First-principles data

short-circuited TiN(111)/Al0.67Sc0.33N(0001)/TiN(111) capacitor with a wurtzite film and N-terminated electrodes, 8 cation planes thick, ordered alloy with zigzag chains of the rarer cation, rock-salt TiN strained to fit the film, abrupt single-domain model, planes counted from the interface that the polarization points away from by r2SCAN+rVV10 (remark: not checked against measurements; the electrode is strained by up to 5.6%) -> out-of-plane polar cation-anion offset in cation plane 7 0.50 Å, out-of-plane polar cation-anion offset in cation plane 8 0.56 Å
short-circuited RuO2(101)/GaN(0001)/RuO2(101) capacitor with a wurtzite film and O-terminated electrodes, 8 cation planes thick, rutile RuO2 strained to fit the film, single domain, planes counted from the interface that the polarization points away from by r2SCAN+rVV10 (remark: not checked against measurements; the electrode is strained by up to 5.2%; an electrode reconstructed; an interface reacted) -> out-of-plane polar cation-anion offset in cation plane 7 0.63 Å, out-of-plane polar cation-anion offset in cation plane 8 0.62 Å
tetragonal P4mm KNbO3(001) ferroelectric capacitor with Al(001) electrodes under short-circuit boundary conditions, 16 cation planes thick, ending in NbO2 below and KO above, fcc Al strained to fit the film, abrupt single-domain model, polarized away from the top interface, planes counted from the interface that the polarization points away from by r2SCAN+rVV10 (remark: not checked against measurements; an electrode reconstructed) -> out-of-plane polar cation-anion offset in cation plane 7 0.07 Å, out-of-plane polar cation-anion offset in cation plane 8 0.12 Å, out-of-plane polar cation-anion offset in cation plane 9 0.07 Å, out-of-plane polar cation-anion offset in cation plane 10 0.12 Å, out-of-plane polar cation-anion offset in cation plane 11 0.07 Å, out-of-plane polar cation-anion offset in cation plane 12 0.10 Å
wurtzite Al0.67Sc0.33N(0001) thin-film capacitor with its top and bottom Pt(111) electrodes shorted together, 8 cation planes thick, ordered alloy with zigzag chains of the rarer cation, fcc Pt strained to fit the film, abrupt single-domain model, with 1/3 N removed and 1/3 O added for each outermost cation at its top interface, polarized toward the top interface, planes counted from the interface that the polarization points away from by r2SCAN+rVV10 (remark: not checked against measurements) -> out-of-plane polar cation-anion offset in cation plane 7 0.49 Å
tetragonal BaTiO3(001) film (space group P4mm) between two short-circuited SrO-terminated SrRuO3(001) electrodes, 17 cation planes thick, ending in TiO2, cubic perovskite SrRuO3 strained to fit the film, abrupt single-domain model, with Hf in place of all the outermost cations at its top interface, polarized toward the top interface, planes counted from the interface that the polarization points away from by r2SCAN+rVV10 (remark: not checked against measurements) -> out-of-plane polar cation-anion offset in cation plane 7 0.09 Å, out-of-plane polar cation-anion offset in cation plane 8 0.07 Å, out-of-plane polar cation-anion offset in cation plane 9 0.09 Å, out-of-plane polar cation-anion offset in cation plane 10 0.07 Å, out-of-plane polar cation-anion offset in cation plane 11 0.09 Å, out-of-plane polar cation-anion offset in cation plane 12 0.07 Å
wurtzite Al0.67Sc0.33N(0001) thin-film capacitor with its top and bottom Al(111) electrodes shorted together, 8 cation planes thick, ordered alloy with zigzag chains of the rarer cation, fcc Al strained to fit the film, abrupt single-domain model, with 1/3 O added for each outermost cation at its top interface, polarized toward the top interface, planes counted from the interface that the polarization points away from by r2SCAN+rVV10 (remark: not checked against measurements; an electrode reconstructed) -> out-of-plane polar cation-anion offset in cation plane 7 0.49 Å, out-of-plane polar cation-anion offset in cation plane 8 0.51 Å
a shorted capacitor of wurtzite AlN (0001) between V(110) electrodes, 8 cation planes thick, bcc V strained to fit the film, abrupt single-domain model, planes counted from the interface that the polarization points away from by r2SCAN+rVV10 (remark: not checked against measurements) -> out-of-plane polar cation-anion offset in cation plane 7 0.61 Å, out-of-plane polar cation-anion offset in cation plane 8 0.64 Å
wurtzite AlN(0001) thin-film capacitor with its top and bottom W(110) electrodes shorted together, 12 cation planes thick, bcc W strained to fit the film, abrupt single-domain model, planes counted from the interface that the polarization points away from by r2SCAN+rVV10 (remark: not checked against measurements) -> out-of-plane polar cation-anion offset in cation plane 7 0.60 Å, out-of-plane polar cation-anion offset in cation plane 8 0.60 Å, out-of-plane polar cation-anion offset in cation plane 9 0.59 Å, out-of-plane polar cation-anion offset in cation plane 10 0.59 Å, out-of-plane polar cation-anion offset in cation plane 11 0.60 Å, out-of-plane polar cation-anion offset in cation plane 12 0.63 Å
a shorted capacitor of wurtzite Ga0.67Sc0.33N (0001) between N-ended NbN(111) electrodes, 8 cation planes thick, ordered alloy with zigzag chains of the rarer cation, rock-salt NbN strained to fit the film, abrupt single-domain model, planes counted from the interface that the polarization points away from by r2SCAN+rVV10 (remark: not checked against measurements; the electrode is strained by up to 6.2%; an electrode reconstructed) -> out-of-plane polar cation-anion offset in cation plane 7 0.56 Å, out-of-plane polar cation-anion offset in cation plane 8 0.57 Å
SrIrO3(001)/wz-Al0.67Sc0.33N(0001)/SrIrO3(001) heterostructure in short circuit with SrO electrode termination at both interfaces, 8 cation planes thick, ordered alloy with zigzag chains of the rarer cation, cubic perovskite SrIrO3 strained to fit the film, single domain, polarity named as it started, planes counted from the interface that the polarization points away from by r2SCAN+rVV10 (remark: not checked against measurements; the electrode is strained by up to 5.1%; the film didn't stay uniform, so its phase and any polarization are only the starting ones; an electrode reconstructed; an interface reacted) -> out-of-plane polar cation-anion offset in cation plane 7 0.40 Å, out-of-plane polar cation-anion offset in cation plane 8 0.34 Å
tetragonal PbTiO3(001) film (space group P4mm) between two short-circuited RuO2-terminated SrRuO3(001) electrodes, 25 cation planes thick, ending in PbO, cubic perovskite SrRuO3 strained to fit the film, abrupt single-domain model, planes counted from the interface that the polarization points away from by r2SCAN+rVV10 (remark: not checked against measurements) -> out-of-plane polar cation-anion offset in cation plane 7 0.37 Å, out-of-plane polar cation-anion offset in cation plane 8 0.28 Å, out-of-plane polar cation-anion offset in cation plane 9 0.37 Å, out-of-plane polar cation-anion offset in cation plane 10 0.28 Å, out-of-plane polar cation-anion offset in cation plane 11 0.37 Å, out-of-plane polar cation-anion offset in cation plane 12 0.28 Å
tetragonal P4mm PbTiO3(001) ferroelectric capacitor with Pt(001) electrodes under short-circuit boundary conditions, 21 cation planes thick, ending in PbO, fcc Pt strained to fit the film, abrupt single-domain model, planes counted from the interface that the polarization points away from by r2SCAN+rVV10 (remark: not checked against measurements) -> out-of-plane polar cation-anion offset in cation plane 7 0.46 Å, out-of-plane polar cation-anion offset in cation plane 8 0.33 Å, out-of-plane polar cation-anion offset in cation plane 9 0.45 Å, out-of-plane polar cation-anion offset in cation plane 10 0.33 Å, out-of-plane polar cation-anion offset in cation plane 11 0.45 Å, out-of-plane polar cation-anion offset in cation plane 12 0.33 Å
short-circuited ZrN(111)/Al0.75Sc0.25N(0001)/ZrN(111) capacitor with a wurtzite film and Zr-terminated electrodes, 8 cation planes thick, ordered alloy with zigzag chains of the rarer cation, rock-salt ZrN strained to fit the film, abrupt single-domain model, planes counted from the interface that the polarization points away from by r2SCAN+rVV10 (remark: not checked against measurements) -> out-of-plane polar cation-anion offset in cation plane 7 0.57 Å, out-of-plane polar cation-anion offset in cation plane 8 0.56 Å
short-circuited IrO2(101)/AlN(0001)/IrO2(101) capacitor with a wurtzite film and O-terminated electrodes, 8 cation planes thick, rutile IrO2 strained to fit the film, single domain, polarized from bottom to top, with one N moved from the film's outermost layer into the electrode at the bottom interface, one per 50 Å², neutral cell, planes counted from the interface that the polarization points away from by r2SCAN+rVV10 (remark: not checked against measurements; an electrode reconstructed; the vacancy moved or changed its form; the defect is spread over several sites) -> out-of-plane polar cation-anion offset in cation plane 7 0.58 Å, out-of-plane polar cation-anion offset in cation plane 8 0.58 Å